Calculated properties

| formula | space group | case | theory | remark | result |
|---|---|---|---|---|---|
| a-In–Ga–Zn–O with cation ratio In:Ga:Zn = 1:4:1 | - | O atom (neighbours Ga at 1.82 Å (which has 4 O), Ga at 1.85 Å (4 O), Zn at 2.02 Å (5 O)), defect-free, quenched sample 6 | HSE06 ΔSCF on r²SCAN geometries | not checked against measurements; a learned potential made the glass | ΔBE(O 1s) relative to the O mean in the defect-free film -0.30 eV |
| TaC | Fm3̄m | in tension along [110], other stresses relaxed | r2SCAN meta-GGA | - | true axial stress σt under 1% tensile strain 5.24 GPa; true axial stress σt under 2.5% tensile strain 12.7 GPa; true axial stress σt under 5% tensile strain 23.2 GPa; true axial stress σt under 7.5% tensile strain 32.3 GPa |
| bixbyite In2O3 | Ia-3 | F on O's site next to a vacancy of In, on the In site with 6 O neighbours at a mean 2.19 Å, net spin 1 μB at charge +1 and 0 μB at charge 0 | HSE06 + one-dimensional multiphonon theory | one charge is never the lowest (negative U); a lower electronic state was found; other routes probably dominate; such values missed their lab check badly, and real capture can be far faster | electron capture cross section by direct multiphonon emission at 300 K for the defect in charge state +1 1.8e-18 cm²; electron capture cross section by direct multiphonon emission at 150 K for the defect in charge state +1 6.6e-19 cm²; electron capture cross section by direct multiphonon emission at 450 K for the defect in charge state +1 2.7e-18 cm²; electron capture coefficient Cn at 300 K by direct multiphonon capture, initial charge state +1 4.4e-11 cm³/s; thermal activation energy of σn near 300 K, electron capture at q = +1 0.03 eV |
| hydroxylated MgO(111), with 13.1 bridging OH per nm² | - | reaction OH* + CF3COOH → O2CCF3* + H2O (surface group's replacement), 0.91 nm² cell | rev-vdW-DF2//r²SCAN+rVV10 | not checked against measurements; a barrierless path may exist; a higher saddle may lie on the way; a lower path may exist; the saddle covers only a later part of the step; the saddle covers only part of the step; the saddle may be that of another motion | barrier of the reverse reaction, largest rise from a local minimum to a saddle point 0.89 eV |
| interstitial Be in amorphous Hf₄₁Si₁₁N₄₈ | - | relaxed from the largest voids, mean over sites | r2SCAN meta-GGA | this method missed its lab check; a learned potential made the glass; single hops understate the barrier to diffusion | lowest single-hop migration barrier 0.80 eV; solution energy at the saddle point of the lowest-barrier hop, relative to bulk Be 1.12 eV |
| amorphous phase of GeSe | - | reaction Ge-Ge + HCl → Ge-Cl + H-Ge of one molecule with one Ge-Ge bond, at one 2.52 Å bond picked as typical, with the attacked Ge bonded to 4 Ge, and the leaving Ge to 2 Se and 2 Ge at angles of 85°, 114° and 120° to the bond | r²SCAN+rVV10 | a learned potential made the glass | zero-point energy correction to the pre-reaction complex energy (relative to the free gas and the empty glass) 0.05 eV |
| Ti diffusion along the coincidence interface of Mo(110) with Si-terminated 3C-SiC(111) | - | matched at 6:5 surface cells, rotated by 19.5°, SiC strained by 2.3% and 0.2% | DFT (PBEsol) | the same calculation in r2SCAN missed its lab check; an idealized interface | ΔE for moving the solute from its most stable bulk Mo site to the segregation site (negative = downhill) -0.12 eV |
| the reaction Al(N(CH3)2)2I* → Al(N(CH3)2)2* + I* on Al/Cu-terminated η2-CuAl(001) (axes b < c < a) | - | - | RPBE//rev-vdW-DF2 | - | Ea from the adsorbed reactant 0.63 eV; saddle-point energy with respect to the gaseous reactant -0.97 eV |
| adsorbate-free wurtzite-structure ZnO(101̄0) | - | ordered monolayer of the carboxylic acid C12H25NO2 (R-COOH → RCOO* + H*, R = 11-aminoundecyl, H* on a surface anion), 3.98 molecules per nm², 2 per cell | BEEF-vdW on rev-vdW-DF2 geometries | not checked against measurements | per-molecule reaction energy ΔEr (from the uncoated surface and gaseous reactant, ΔEr < 0 favorable) -2.42 eV |
| H_i near the SiO₂/4H-SiC(112̄0) interface | - | 6.8 Å into the 4H-SiC from interface 1, bonded to 1 C + 1 Si at charge +1, bonded to 4 Si at charge -1 | HSE06 hybrid DFT | one site in one model; its depth differs with its charge; this method missed its lab check; includes rebonding | mass-weighted structural difference between the equilibrium geometries in charge states +1 and -1 4.3 amu^½ Å |
| bond-breaking step N₂H₄* → NH₂NH* + hydrogen adatom on ruthenium (0001) with a preadsorbed CH₂CHCHCH₂ density of 2.0 nm⁻² | - | 1.02 nm² cell | optB88-vdW//rev-vdW-DF2 | the same calculation in rev-vdW-DF2 missed its lab check on clean surfaces' barriers | Ea from the adsorbed reactant 0.79 eV; reverse barrier referenced to the products adsorbed separately 1.52 eV; change in apparent activation energy relative to the clean surface, both measured from the gas phase 0.38 eV |
| AlN | - | pair made of Al-site Zn and a missing Al atom, charge -1, spin 3/2, about Cs symmetry, nucleus: Al with 4 N at 1.87 to 1.89 Å, 3.75 Å from the atom with the most spin, mean of 2 alike | DD-PBE0 on HSE06 geometries | - | e²qQ/h of ²⁷Al -3.18 MHz; spin-up minus spin-down electron count in the atom's Voronoi cell 0.000 electrons |